SiO₂ (amorphous, dried, strained and exposed Si, free OH: 1.4/nm²), C atom (bonded to 3 H and C; 2.8 Å above the adsorbate-free surface's top heavy atom) of intact adsorbed SiMe3(NEt2), surface coverage 0.69 nm⁻² by r2SCAN+rVV10 (remark: one small patch, and a learned potential made the glass; the surface is metastable, as it has a lower form) → interatomic distance between bonded C and H atoms 1.09 Å, C-C bond distance 1.52 Å